monoclinic MnC2O6 [P21/c], +1.2% biaxial strain in the (001) plane | r2SCAN+D3(BJ) | longest O–neighbour distance in the first coordination sphere 1.299 Å | ε⊥ (normal to the (001) plane) -1.079 %
HfSnO4 [P-4m2] | r2SCAN | mean atomic volume 11.2 Å³ per atom
monoclinic TlAu7O4 [C2/m] | PBEsol | direction-averaged hole mass mh (harmonic mean) 0.260 m₀
rhombohedral HfTi2V2N5 [R-3m], -0.8% uniaxial strain along [0001] | r2SCAN | mean atomic volume 9.6 Å³ per atom
trigonal InGaAlN3 [P3m1] | PET-MAD-S 1.6+D3(BJ) (machine-learned potential) | polycrystalline shear modulus in the Voigt-Reuss-Hill approximation 87.43 GPa | aggregate Young's modulus Y (VRH) 225.8 GPa | C11 319.0 GPa | C12 113.5 GPa | C13 92.63 GPa | C33 391.7 GPa
half-Heusler MnCoSb | MACE-MPA-0 (machine-learned potential) | mean atomic volume 17.9 Å³ per atom
orthorhombic AuPb4 [Ccce], +4.5% shear strain between [100] and [001] | PBEsol | calculated VBM–CBM gap 0.00 eV
cubic TiMo [Pm-3m] | PET-OMat-S (machine-learned potential) | polycrystalline shear modulus in the Voigt-Reuss-Hill approximation 6.64 GPa | aggregate Young's modulus Y (VRH) 19.66 GPa | relative energy vs. the Cmmm polymorph 44.44 meV per atom
orthorhombic cadmium germanium arsenide [Pmn21] | revPBE (remark: doubtful: it includes the strain energy of another functional's geometry) | energy relative to the I-42d ordering 52.34 meV per atom
ZnTiO3 [Pm-3m], at 8 GPa | PBEsol (remark: without LO-TO splitting) | highest phonon wavenumber at q = 0 (without LO–TO splitting) 697 1/cm
NbWSe4, free-standing 2D crystal | PBE+SOC | density of states N(E) averaged over approximately EF ± 0.2 eV 0.583 states/eV per atom
fluorite-type SiO2 [Fm-3m] | non-SCC DFTB (tight binding) | relative energy vs. the Cc polymorph 1589 meV per atom